Crystal; Case; Theory; Remark; Result
SiMe3F adsorbed on α-quartz SiO2(0001) with 9.7 geminal silanols per nm²; undissociated, 0.70 molecules/nm²; r2SCAN+rVV10; -; "surface deformation energy 0.04 eV; adsorbate strain energy (distortion/interaction analysis) 0.01 eV; adsorbate-slab interaction energy, excluding deformation energies -0.54 eV; dispersion component of the adsorption energy from the nonlocal correlation functional -0.26 eV"
amorphous oxide of In and Zn in the atomic ratio 1:1; "In atom (neighbours O at 2.15, 2.21, 2.30 and 2.31 Å; nearest metal Zn at 3.13 Å; 2.02 Å from the defect) with the most spin in its sphere at an O vacancy (charge +1; the missing O was bonded to 2 In and 1 Zn; nearest metals In at 2.0 Å, Zn at 2.1 Å, In at 2.3 Å, In at 3.1 Å and Zn at 3.8 Å)"; HSE06 on r2SCAN geometries; "not checked against measurements; a learned potential made the glass; it may ionize in a larger cell; this method's Ga and In couplings were 30 to 70% too small in two measured radicals; the isotropic part lacks core polarization; this form is never the stable one in HSE06"; "isotropic hyperfine parameter a for In-115 5351 MHz; smallest-magnitude principal value of the ¹¹⁵In hyperfine tensor 5264 MHz; intermediate-magnitude principal value of the ¹¹⁵In hyperfine tensor 5270 MHz; principal value of A(¹¹⁵In) with the largest magnitude 5519 MHz"